Simulation summary

[HSE06] titanium zirconium vanadium germanide (Ti2ZrVGe2) in P-4m2, No. 115, -1% biaxial strain parallel to (001) (remark: without LO-TO splitting): highest Γ-point phonon frequency = 354 cm-1
[r2SCAN] antiperovskite AlTi3C, +2.4% biaxial strain parallel to (001) (remark: without LO-TO splitting): highest Γ-point phonon frequency = 714 cm-1